Lead replacing copper (PbCu) in SnCoCu2Se4 in I-42m, #121 (1 of 8 replaced) was studied in HSE12s, where its theoretical widest gap near the Fermi level equals 0.286 eV and its theoretical gap between filled and empty levels equals 0.000 eV.
Neutral carbon in an interstitial position (C_i) in beta-Hg (32 atoms/cell) was studied in DFT (PBEsol), where its largest shift of a host atom equals 0.445 Å.